Relaxed structures from a DFT study of interstitial N near the interface of amorphous Al2O3 on amorphous InGa3Zn2O8

They can include metastable forms and reference structures, such as a clean host or a free molecule. Learned potentials proposed many of the starting structures, and made any amorphous part.

A periodic cell (Al52Ga30In10NO158Zn20, charge -1), relaxed in r2SCAN:
271
Lattice="11 0 0 0 11 0 0 0 25.3497" pbc="T T T"
Ga 8.414 3.696 0.079
O 7.886 9.389 0.2
O 0.322 9.941 0.298
In 2.583 3.969 0.426
N 9.057 5.404 0.589
Zn 7.555 0.336 0.685
Zn 3.64 0.726 0.66
O 5.665 7.229 0.74
Ga 9.599 9.113 0.917
Ga 3.504 7.297 0.993
Ga 5.834 5.293 1.083
O 3.839 5.461 1.14
O 5.844 3.236 1.215
In 10.975 6.171 1.184
O 1.535 7.703 1.182
O 7.938 5.442 1.627
O 3.029 2.332 1.662
O 8.955 2.775 1.652
Zn 10.881 2.953 1.669
O 3.304 10.176 1.738
O 0.389 1.06 1.751
Zn 1.481 9.673 1.885
O 8.977 10.563 2.138
O 6.267 0.399 2.171
O 0.851 4.489 2.322
O 9.835 7.794 2.334
Ga 6.016 2.135 2.626
O 3.886 7.871 2.79
O 5.864 5.573 2.988
Ga 10.301 0.426 3.094
Zn 8.419 3.914 3.099
Zn 8.347 6.652 3.132
O 7.165 8.114 3.236
Ga 2.77 2.039 3.425
Ga 5.55 7.342 3.418
Ga 3.804 9.916 3.47
In 7.226 10.116 3.513
O 0.374 9.851 3.556
O 4.613 2.551 3.877
Zn 4.625 4.564 3.917
O 0.93 6.746 3.922
O 7.255 2.526 3.951
Ga 10.723 8.118 3.951
O 2.799 0.39 4.136
Ga 1.229 4.84 4.095
O 10.056 1.775 4.343
O 8.736 5.27 4.412
Zn 2.768 7.183 4.359
O 5.344 9.865 4.455
O 1.743 2.98 4.585
O 3.045 5.253 4.761
O 8.568 10.715 4.983
O 2.871 8.975 5.066
Zn 1.518 10.416 5.117
Ga 8.322 1.587 5.179
O 5.038 7.305 5.23
Ga 5.46 2.49 5.574
O 9.993 8.031 5.613
O 5.868 4.288 5.674
Zn 10.722 2.893 5.834
O 0.491 4.704 5.851
Ga 4.518 8.925 6.022
O 6.648 1.213 6.128
In 7.79 4.973 6.283
Zn 4.783 5.872 6.414
O 8.767 2.889 6.511
In 2.418 3.885 6.552
Zn 10.707 6.351 6.564
In 9.107 9.609 6.701
O 0.487 10.319 6.686
O 4.021 2.452 6.757
O 4.502 10.496 7.057
O 7.073 9.208 7.254
Ga 6.295 10.855 7.355
O 0.957 2.442 7.454
O 9.173 5.792 7.528
O 1.317 7.069 7.451
O 6.282 6.066 7.665
Ga 0.829 8.758 7.745
Zn 1.52 0.568 7.77
O 3.626 5.112 7.778
O 4.158 8.101 7.855
O 8.869 0.276 8.113
Ga 4.444 1.939 8.465
In 8.035 2.224 8.471
O 10.098 8.84 8.469
O 6.123 1.173 8.714
Zn 2.855 6.728 8.706
In 6.157 7.864 8.796
O 1.973 9.629 8.847
Ga 3.84 9.824 8.755
O 3.144 0.78 8.95
Ga 5.422 4.861 8.934
O 7.112 4.017 9.012
Ga 0.358 2.742 9.207
Zn 8.772 5.127 9.269
O 9.642 3.239 9.544
O 4.508 3.316 9.68
O 5.463 9.709 9.705
O 0.223 0.907 9.77
O 1.601 3.959 9.833
Ga 9.578 10.949 9.818
Ga 9.49 7.913 9.917
O 4.856 6.316 9.987
O 7.759 7.365 10.009
Zn 1.873 0.072 10.382
O 10.018 6.236 10.43
Zn 6.309 0.246 10.572
O 8.2 1.016 10.594
O 2.048 6.947 10.595
Ga 3.078 3.354 10.826
O 9.806 9.479 10.997
In 0.725 5.397 11.196
O 2.983 9.802 11.271
O 2.461 1.755 11.528
In 9.169 2.594 11.683
Zn 7.886 6.311 11.733
Ga 4.477 6.358 11.786
Ga 2.201 8.287 11.878
O 3.537 4.681 12.047
O 5.319 1.022 12.064
O 10.997 3.539 12.076
O 8.193 4.446 12.132
O 6.116 6.874 12.443
Zn 3.677 0.156 12.494
O 10.297 1.039 12.818
Ga 1.072 1.527 12.784
Ga 9.874 9.114 12.85
O 3.518 7.488 12.957
O 8.539 7.827 12.984
O 0.651 8.341 12.996
O 0.679 5.654 13.299
Ga 6.2 1.847 13.408
O 1.98 0.027 13.481
O 8.043 2.102 13.627
Ga 6.778 8.228 13.55
O 5.998 3.659 13.678
Zn 4.119 4.111 13.759
Al 7.836 4.083 13.825
O 6.604 10.025 13.777
Al 0.175 4.066 13.85
O 1.389 2.78 14.03
Al 0.737 7.076 14.276
O 9.732 10.013 14.451
Ga 9.462 0.93 14.584
O 9.549 4.023 14.588
O 7.518 5.597 14.791
Al 3.785 7.512 14.804
O 4.231 5.705 14.991
O 5.543 1.344 15.118
O 5.802 7.608 15.096
O 3.437 9.309 15.087
Al 2.059 10.464 15.129
O 2.135 6.832 15.262
O 10.374 7.276 15.339
Al 6.51 10.829 15.316
O 3.336 3.429 15.504
Al 5.9 5.785 15.621
Al 8.812 6.482 15.716
Al 1.529 2.514 15.803
O 0.871 4.306 15.839
Al 2.572 5.144 15.833
O 8.098 0.365 15.915
O 10.582 1.908 15.869
O 2.343 0.952 16.023
Al 9.996 8.988 15.961
O 0.734 9.642 16.025
O 8.311 8.201 16.089
Al 4.839 2.689 16.158
Al 9.854 3.557 16.371
O 5.864 4.12 16.477
O 5.8 9.789 16.52
Al 4.134 9.353 16.745
Al 6.648 8.201 16.751
O 8.163 2.864 16.947
O 9.056 5.178 16.925
O 4.123 7.638 17.005
O 6.748 6.358 17.182
Al 7.386 4.417 17.361
Al 8.046 1.201 17.484
O 4.4 1.929 17.645
O 2.674 5.306 17.578
O 2.962 10.196 17.622
O 1.647 2.578 17.743
Al 1.221 9.621 17.76
Al 2.773 1.021 17.897
Al 2.955 6.974 18.139
O 10.284 9.12 18.089
O 10.424 3.476 18.177
O 1.497 7.959 18.238
O 6.632 0.593 18.336
Al 1.307 4.346 18.323
O 9.473 0.829 18.461
Al 0.03 1.811 18.513
O 6.961 8.52 18.477
O 0.998 0.221 18.555
O 0.231 5.736 18.564
Al 9.581 5.058 18.939
Al 7.353 6.819 18.945
Al 10.857 7.433 18.97
O 7.625 4.756 19.083
O 9.101 6.857 19.085
Al 5.225 1.527 19.194
Al 9.572 10.267 19.333
Al 6.473 10.012 19.435
O 4.784 9.327 19.578
O 3.469 0.926 19.651
O 3.567 6.789 19.76
O 2.02 4.251 20.028
O 6.05 2.862 20.119
O 6.053 6.409 20.079
O 0.582 1.91 20.225
O 8.088 10.133 20.218
Al 1.113 0.157 20.459
Al 6.23 4.656 20.509
O 5.75 0.404 20.596
Al 5.004 7.823 20.596
O 2.208 9.734 20.567
O 9.917 4.701 20.669
O 0.283 7.476 20.693
Al 3.898 10.457 20.665
Al 3.059 5.494 20.817
O 10.567 10.322 20.754
Al 1.457 3.029 21.202
O 4.477 4.582 21.371
Al 6.661 1.711 21.479
Al 1.842 8.157 21.528
O 6.384 8.642 21.456
Al 0.179 5.803 21.584
O 8.343 2.291 21.799
O 1.942 6.278 21.921
O 3.717 8.23 21.861
Al 7.739 9.595 21.885
Al 8.925 4.099 22.015
O 7.297 4.859 21.986
O 2.82 2.411 22.184
O 1.127 0.407 22.25
O 0.647 4.026 22.36
O 4.025 10.924 22.491
Al 4.237 3.359 22.632
Al 10.741 10.175 22.585
O 9.218 9.029 22.703
O 7.192 0.137 22.782
O 5.728 2.431 22.815
O 9.95 5.962 22.869
Al 2.594 0.823 23.03
O 0.957 8.848 23.034
Al 8.708 1.556 23.414
Al 6.664 5.736 23.419
O 5.111 6.416 23.367
Al 4.315 7.929 23.468
Al 5.501 10.844 23.523
Al 9.345 7.434 23.576
O 9.402 3.446 23.698
O 10.08 0.487 23.847
Al 0.122 3.997 24.012
O 7.641 7.128 23.971
O 5.508 9.159 24.095
O 4.085 3.44 24.382
O 3.008 8.04 24.65
O 2.188 0.598 24.691
Al 5.775 2.678 24.748
O 6.681 4.467 24.696
O 7.643 1.928 24.823
Al 1.169 8.413 24.785
O 5.246 0.899 24.917
O 1.04 5.183 24.942
O 10.377 7.786 24.975
Al 6.684 8.207 25.039
O 0.547 2.638 25.074
Al 0.486 0.8 25.24

A periodic cell (Al52Ga30In10NO158Zn20, net moment 1 μB), relaxed in r2SCAN:
271
Lattice="11 0 0 0 11 0 0 0 25.3497" pbc="T T T"
Ga 8.375 3.679 0.004
O 7.873 9.36 0.213
O 0.324 9.971 0.278
In 2.558 3.952 0.36
Zn 7.445 0.271 0.66
Zn 3.625 0.753 0.662
N 9.087 5.376 0.717
O 5.644 7.205 0.736
Ga 9.598 9.138 0.938
Ga 5.726 5.269 1.04
Ga 3.511 7.324 0.986
O 3.783 5.462 1.124
O 5.828 3.229 1.193
O 1.566 7.779 1.204
In 0.068 6.254 1.277
O 8.005 5.758 1.436
O 8.962 2.917 1.617
Zn 10.918 2.968 1.619
O 0.344 1.08 1.713
O 2.993 2.363 1.659
O 3.315 10.197 1.729
Zn 1.474 9.775 1.878
O 8.959 10.582 2.135
O 6.239 0.399 2.187
O 0.74 4.523 2.379
O 9.856 7.817 2.368
Ga 6.015 2.146 2.622
O 3.917 7.883 2.772
O 5.904 5.554 2.929
Ga 10.278 0.459 3.091
Zn 8.373 6.646 3.186
Zn 8.595 3.77 3.253
O 7.189 8.112 3.252
Ga 2.779 2.069 3.432
Ga 5.575 7.329 3.381
Ga 3.823 9.931 3.46
In 7.235 10.12 3.523
O 0.374 9.91 3.564
O 7.258 2.491 3.945
O 4.618 2.569 3.87
Zn 4.666 4.588 3.928
O 0.951 6.775 3.892
Ga 10.758 8.165 3.971
O 2.814 0.41 4.12
Ga 1.23 4.859 4.12
O 9.998 1.876 4.276
Zn 2.798 7.191 4.332
O 8.731 5.238 4.412
O 5.357 9.877 4.457
O 1.733 2.99 4.593
O 3.056 5.257 4.743
O 2.886 8.987 5.04
O 8.614 10.728 4.97
Zn 1.552 10.442 5.129
Ga 8.307 1.573 5.21
O 5.042 7.298 5.194
Ga 5.448 2.483 5.577
O 10.003 8.036 5.616
O 5.869 4.284 5.662
Zn 10.716 2.909 5.843
O 0.494 4.723 5.864
Ga 4.531 8.925 6.006
O 6.637 1.204 6.131
In 7.772 4.968 6.319
Zn 4.772 5.889 6.405
O 8.765 2.888 6.511
In 2.414 3.885 6.566
Zn 10.712 6.364 6.59
In 9.107 9.606 6.702
O 0.509 10.327 6.687
O 4.016 2.453 6.761
O 4.496 10.499 7.047
O 7.073 9.207 7.239
Ga 6.286 10.848 7.369
O 0.943 2.454 7.451
O 9.17 5.803 7.526
O 1.319 7.083 7.462
O 6.275 6.076 7.646
Zn 1.506 0.582 7.795
O 3.63 5.118 7.77
O 4.168 8.101 7.83
Ga 0.837 8.774 7.757
O 8.871 0.278 8.093
Ga 4.443 1.94 8.47
In 8.031 2.215 8.475
O 10.101 8.868 8.481
O 6.12 1.173 8.718
Zn 2.87 6.742 8.7
Ga 3.838 9.825 8.74
In 6.162 7.862 8.793
Ga 5.417 4.865 8.92
O 1.981 9.624 8.872
O 3.142 0.786 8.957
O 7.112 4.026 8.959
Ga 0.353 2.752 9.216
Zn 8.779 5.133 9.273
O 9.628 3.237 9.53
O 4.517 3.321 9.68
O 5.465 9.709 9.684
O 0.233 0.905 9.752
O 1.62 3.965 9.806
Ga 9.592 10.931 9.793
Ga 9.496 7.915 9.922
O 4.86 6.321 9.974
O 7.77 7.342 9.994
Zn 1.887 0.088 10.404
O 10.046 6.241 10.405
Zn 6.304 0.236 10.577
O 8.204 0.995 10.576
O 2.084 6.968 10.594
Ga 3.084 3.359 10.823
O 9.811 9.479 10.999
In 0.763 5.423 11.157
O 2.991 9.818 11.296
O 2.46 1.778 11.554
In 9.146 2.571 11.665
Zn 7.879 6.306 11.736
Ga 4.47 6.366 11.775
Ga 2.212 8.301 11.893
O 10.993 3.532 11.978
O 3.523 4.692 12.041
O 5.319 1.026 12.058
O 8.216 4.444 12.134
O 6.113 6.876 12.428
Zn 3.687 0.16 12.522
O 10.306 1.078 12.836
Ga 1.087 1.553 12.823
Ga 9.874 9.103 12.85
O 3.518 7.481 12.964
O 8.534 7.824 12.972
O 0.656 8.333 12.999
O 0.643 5.644 13.277
Ga 6.192 1.858 13.403
O 1.979 0.054 13.498
Ga 6.773 8.227 13.542
O 8.038 2.108 13.622
O 5.994 3.67 13.658
Al 0.08 4.054 13.695
Zn 4.116 4.128 13.757
Al 7.834 4.079 13.825
O 6.597 10.025 13.764
O 1.31 2.852 14.07
Al 0.73 7.057 14.271
O 9.739 10.015 14.442
Ga 9.463 0.933 14.593
O 9.564 4.023 14.589
O 7.523 5.59 14.788
Al 3.777 7.497 14.813
O 4.237 5.699 15.001
O 5.537 1.347 15.109
O 5.806 7.604 15.088
O 3.414 9.302 15.073
Al 2.04 10.461 15.138
O 2.125 6.79 15.253
O 10.37 7.269 15.332
Al 6.508 10.832 15.302
O 3.325 3.423 15.492
Al 5.906 5.777 15.621
Al 8.809 6.477 15.722
Al 1.488 2.506 15.84
O 8.097 0.358 15.907
O 10.576 1.897 15.889
Al 2.586 5.127 15.866
O 2.327 0.951 16.024
Al 9.992 8.981 15.951
O 0.723 9.635 16.035
O 0.888 4.279 16.102
O 8.309 8.201 16.079
Al 4.828 2.686 16.154
Al 9.889 3.566 16.391
O 5.868 4.11 16.473
O 5.791 9.795 16.508
Al 6.64 8.202 16.731
Al 4.124 9.361 16.72
O 8.173 2.856 16.931
O 9.06 5.173 16.926
O 4.122 7.647 16.986
O 6.755 6.356 17.175
Al 7.396 4.401 17.353
Al 8.059 1.199 17.475
O 4.388 1.918 17.638
O 2.728 5.313 17.604
O 2.956 10.185 17.622
O 1.635 2.523 17.791
Al 1.211 9.603 17.772
Al 2.761 1.006 17.906
Al 2.974 6.981 18.143
O 10.282 9.097 18.104
O 10.392 3.452 18.224
Al 1.286 4.342 18.225
O 1.5 7.942 18.246
O 6.633 0.596 18.326
O 9.461 0.806 18.48
O 6.963 8.526 18.453
O 0.986 0.19 18.585
Al 0.022 1.796 18.551
O 0.22 5.72 18.587
Al 7.357 6.826 18.926
Al 9.577 5.041 18.972
Al 10.857 7.416 18.979
O 7.622 4.732 19.08
O 9.095 6.843 19.104
Al 5.211 1.516 19.179
Al 9.564 10.239 19.342
Al 6.481 10.032 19.383
O 4.822 9.319 19.613
O 3.485 0.898 19.652
O 3.59 6.801 19.763
O 2.01 4.24 19.991
O 6.033 2.863 20.099
O 6.068 6.411 20.067
O 8.069 10.077 20.224
O 0.566 1.882 20.265
Al 1.1 0.132 20.475
Al 6.226 4.663 20.477
O 5.773 0.401 20.6
Al 5.018 7.809 20.617
O 2.207 9.714 20.576
O 9.879 4.706 20.727
O 0.279 7.462 20.706
Al 3.893 10.431 20.674
Al 3.056 5.476 20.767
O 10.55 10.304 20.771
Al 1.465 3.034 21.18
Al 6.621 1.737 21.437
O 4.482 4.584 21.351
Al 1.849 8.133 21.533
Al 0.206 5.788 21.591
O 6.38 8.556 21.564
O 8.32 2.211 21.81
O 1.973 6.266 21.899
O 3.723 8.228 21.872
Al 7.735 9.533 21.886
Al 8.872 3.97 21.979
O 7.289 4.818 21.971
O 2.83 2.398 22.158
O 1.133 0.364 22.271
O 0.684 4.032 22.357
O 4.03 10.913 22.499
Al 4.236 3.359 22.605
Al 10.746 10.149 22.588
O 9.222 9.005 22.713
O 7.214 0.072 22.836
O 5.728 2.421 22.808
Al 2.597 0.827 23.022
O 10.142 5.99 23.001
O 0.942 8.815 23.047
Al 8.582 1.354 23.391
Al 6.689 5.721 23.396
O 5.139 6.401 23.399
Al 4.325 7.909 23.468
Al 5.493 10.796 23.531
Al 9.409 7.443 23.592
O 9.354 3.548 23.692
O 10.056 0.463 23.833
Al 0.062 4.152 23.972
O 7.712 7.057 24.017
O 5.511 9.129 24.128
O 4.093 3.44 24.362
O 3.008 8.031 24.64
O 2.179 0.671 24.691
Al 5.761 2.652 24.731
O 6.69 4.464 24.699
O 7.634 1.897 24.822
Al 1.177 8.434 24.799
O 5.251 0.874 24.919
O 0.494 2.709 25.027
O 1.029 5.229 25.007
O 10.364 7.793 25.047
Al 6.697 8.155 25.038
Al 0.455 0.846 25.19

A periodic cell (Al52Ga30In10NO158Zn20, charge +1, net moment 2 μB), relaxed in r2SCAN:
271
Lattice="11 0 0 0 11 0 0 0 25.3497" pbc="T T T"
O 7.889 9.31 0.244
In 2.448 3.889 0.341
O 0.343 10.024 0.274
Zn 7.433 0.197 0.661
Zn 3.609 0.773 0.662
N 9.135 5.548 0.686
Ga 5.543 5.137 0.928
O 5.754 7.117 0.867
Ga 3.446 7.335 0.988
Ga 9.621 9.127 0.993
O 5.742 3.123 1.138
O 3.692 5.459 1.103
O 1.597 7.88 1.24
In 0.195 6.325 1.394
O 8.258 5.924 1.48
O 0.248 1.149 1.69
O 2.959 2.358 1.665
Zn 10.74 3.019 1.701
O 8.797 3.168 1.661
O 3.368 10.193 1.702
Zn 1.509 9.915 1.847
O 8.976 10.573 2.15
O 6.246 0.353 2.179
O 0.68 4.532 2.42
O 9.965 7.837 2.427
Ga 6.001 2.095 2.605
O 4.019 7.859 2.705
O 6.023 5.338 2.801
Ga 10.289 0.452 3.121
Zn 8.055 4.192 3.149
Ga 5.726 7.2 3.068
O 7.284 8.094 3.223
Ga 2.797 2.073 3.442
Ga 3.887 9.91 3.429
In 7.263 10.11 3.537
O 0.475 9.986 3.572
O 1.095 6.781 3.849
O 7.25 2.53 3.893
O 4.63 2.551 3.856
Ga 10.998 8.229 3.942
Zn 4.742 4.578 3.956
Zn 8.627 7.046 3.989
O 2.885 0.402 4.092
Ga 1.274 4.845 4.133
O 10.056 1.861 4.28
Zn 2.977 7.139 4.294
O 5.405 9.895 4.452
O 1.743 2.97 4.605
O 8.618 5.288 4.575
O 3.105 5.2 4.724
O 5.105 7.231 5.018
O 2.948 8.962 4.97
O 8.658 10.75 4.95
Ga 8.344 1.633 5.13
Zn 1.677 10.47 5.167
O 9.893 7.973 5.408
Ga 5.454 2.459 5.565
O 5.874 4.257 5.668
Zn 10.74 2.907 5.822
O 0.523 4.724 5.859
Ga 4.615 8.864 5.926
O 6.68 1.204 6.079
Zn 4.801 5.924 6.353
O 8.802 2.861 6.508
In 7.752 4.895 6.485
In 2.442 3.854 6.569
Zn 10.731 6.328 6.632
O 0.539 10.256 6.649
O 4.028 2.415 6.749
In 9.161 9.616 6.671
O 4.516 10.464 6.975
O 7.11 9.204 7.181
Ga 6.297 10.835 7.283
O 0.956 2.436 7.45
O 1.384 7.057 7.375
O 9.204 5.822 7.584
O 6.273 6.106 7.622
O 3.677 5.106 7.732
O 4.205 8.072 7.745
Zn 1.467 0.554 7.812
Ga 0.896 8.726 7.754
O 8.955 0.235 8.112
In 8.061 2.156 8.444
O 10.132 8.718 8.359
Ga 4.471 1.917 8.458
O 6.146 1.13 8.672
Zn 2.915 6.722 8.678
Ga 3.862 9.813 8.658
O 7.132 4.014 8.765
In 6.186 7.869 8.775
O 3.166 0.757 8.922
Ga 5.408 4.86 8.866
O 2.013 9.601 8.86
Ga 0.374 2.747 9.219
Zn 8.833 5.086 9.309
O 9.634 3.205 9.523
O 0.275 0.895 9.745
O 4.553 3.304 9.662
O 5.455 9.685 9.651
O 1.646 3.962 9.787
Ga 9.613 10.957 9.838
O 4.861 6.309 9.944
Ga 9.511 7.88 9.855
O 7.781 7.341 9.977
Zn 1.948 0.092 10.403
O 10.055 6.23 10.435
Zn 6.29 0.213 10.552
O 8.199 0.994 10.569
O 2.091 6.971 10.553
Ga 3.113 3.35 10.806
O 9.85 9.449 10.934
In 0.796 5.418 11.15
O 3.009 9.809 11.309
O 2.476 1.78 11.543
In 9.147 2.568 11.666
Zn 7.895 6.318 11.725
Ga 4.482 6.358 11.754
Ga 2.22 8.29 11.872
O 5.321 1.014 12.039
O -0.001 3.53 11.954
O 3.532 4.688 12.022
O 8.2 4.438 12.103
O 6.117 6.881 12.402
Zn 3.701 0.137 12.546
O 10.31 1.076 12.806
Ga 1.095 1.555 12.807
Ga 9.885 9.088 12.801
O 3.513 7.457 12.948
O 8.529 7.835 12.944
O 0.659 8.32 12.974
O 0.661 5.631 13.264
Ga 6.189 1.854 13.385
O 1.975 0.057 13.494
Ga 6.766 8.231 13.523
O 8.036 2.103 13.608
O 5.989 3.666 13.64
Al 0.076 4.048 13.675
Zn 4.109 4.129 13.749
Al 7.826 4.082 13.805
O 6.58 10.026 13.753
O 1.3 2.848 14.065
Al 0.731 7.047 14.252
O 9.733 10.015 14.386
Ga 9.458 0.932 14.569
O 9.559 4.025 14.568
O 7.516 5.591 14.771
Al 3.767 7.486 14.797
O 4.231 5.692 14.997
O 5.534 1.349 15.094
O 5.798 7.603 15.071
O 3.386 9.291 15.059
Al 2.015 10.457 15.132
O 2.117 6.782 15.249
O 10.356 7.265 15.294
Al 6.5 10.833 15.291
O 3.314 3.418 15.486
Al 5.902 5.774 15.611
Al 8.802 6.472 15.71
Al 1.473 2.497 15.837
O 8.099 0.342 15.896
O 10.564 1.891 15.874
Al 2.575 5.117 15.866
Al 9.973 8.98 15.881
O 2.31 0.94 16.025
O 0.688 9.64 16.036
Al 4.821 2.684 16.145
O 0.871 4.269 16.111
O 8.303 8.204 16.061
Al 9.89 3.567 16.382
O 5.866 4.106 16.466
O 5.772 9.8 16.495
Al 6.627 8.207 16.709
Al 4.104 9.358 16.699
O 8.174 2.848 16.92
O 9.057 5.17 16.915
O 4.121 7.645 16.978
O 6.757 6.36 17.161
Al 7.398 4.391 17.343
Al 8.069 1.191 17.461
O 4.378 1.911 17.627
O 2.714 5.306 17.605
O 2.941 10.17 17.623
O 1.621 2.514 17.795
Al 1.182 9.593 17.778
Al 2.746 0.995 17.901
Al 2.969 6.979 18.13
O 10.377 3.445 18.235
Al 1.273 4.333 18.23
O 1.491 7.929 18.238
O 10.289 9.089 18.159
O 6.634 0.603 18.322
O 6.956 8.538 18.43
O 9.448 0.793 18.499
O 0.983 0.187 18.6
Al 0.013 1.791 18.569
O 0.21 5.707 18.627
Al 7.352 6.838 18.9
Al 9.563 5.032 18.993
Al 10.848 7.416 18.987
O 7.615 4.719 19.075
O 9.084 6.834 19.11
Al 5.2 1.52 19.166
Al 6.485 10.048 19.354
Al 9.549 10.225 19.368
O 3.487 0.892 19.647
O 4.849 9.321 19.658
O 3.589 6.803 19.75
O 1.999 4.229 20.002
O 6.069 6.419 20.047
O 6.003 2.885 20.093
O 8.045 10.023 20.246
O 0.556 1.881 20.284
Al 1.094 0.128 20.485
Al 6.218 4.681 20.46
O 5.779 0.421 20.606
Al 5.013 7.796 20.624
O 2.211 9.706 20.594
Al 3.045 5.477 20.748
O 0.269 7.467 20.718
Al 3.888 10.439 20.673
O 9.841 4.711 20.769
O 10.535 10.318 20.795
Al 1.442 3.04 21.207
Al 6.574 1.783 21.424
O 4.481 4.622 21.368
Al 1.847 8.123 21.544
Al 0.207 5.791 21.584
O 6.357 8.464 21.663
O 8.281 2.175 21.872
O 1.97 6.255 21.89
O 3.724 8.17 21.893
Al 7.723 9.45 21.899
Al 8.834 3.931 21.994
O 7.26 4.802 21.976
O 2.833 2.407 22.158
O 1.14 0.361 22.283
O 0.663 4.037 22.39
O 4.019 10.882 22.509
Al 4.215 3.397 22.616
Al 10.753 10.149 22.597
O 9.232 8.991 22.732
O 5.705 2.439 22.82
O 7.188 10.962 22.881
Al 2.6 0.84 23.026
O 10.255 6.035 23.068
O 0.945 8.819 23.059
Al 8.495 1.188 23.378
Al 6.709 5.714 23.409
Al 4.326 7.857 23.485
Al 5.468 10.694 23.543
O 5.144 6.35 23.564
Al 9.448 7.456 23.639
O 9.292 3.73 23.735
O 10.042 0.468 23.828
Al 0.004 4.338 23.981
O 7.745 7.032 24.028
O 5.495 9.056 24.206
O 4.071 3.45 24.379
O 2.997 8.014 24.638
O 2.151 0.787 24.696
Al 5.698 2.563 24.712
O 7.627 1.838 24.814
O 6.699 4.482 24.761
Al 1.176 8.475 24.812
O 5.221 0.811 24.894
O 0.408 2.823 25.062
O 1.034 5.32 25.065
O 10.393 7.817 25.101
Al 6.718 8.091 25.083
Al 0.413 0.931 25.184
Ga 8.31 3.6 25.317
